DFT results

formula; case; theory; remark; result
bare C54-TiSi2(001); reaction RuCpEt(CO)2 → Ru(C5H5)(CO)2* + Et* (RuCpEt(CO)2 = dicarbonyl(cyclopentadienyl)(ethyl)ruthenium), 1.57 nm² cell; r2SCAN+rVV10; "this method missed its lab check on barriers; a higher saddle may lie on the way; the slab has a lower form"; TS energy relative to separated reactants -1.45 eV
clean (0001) surface of ruthenium; "reaction HfCp(NMe2)3 → C11H22HfN3* + H* (by C-H scission; HfCp(NMe2)3 = (cyclopentadienyl)tris(dimethylamido)hafnium) at a full inhibitor layer of butanoic acid (bound by nPrCOOH → C4H7O2* + ½ H2; 6.3 per nm²), 1.57 nm² cell"; r2SCAN+rVV10; "not checked against measurements; a surface atom is drawn up, over an unknown barrier; from a constrained structure, not a true saddle"; "TS energy relative to separated reactants 7.64 eV; E_a from the adsorbed state 8.26 eV; E_TS(inhibited) − E_TS(uninhibited), each at its best site 10.69 eV"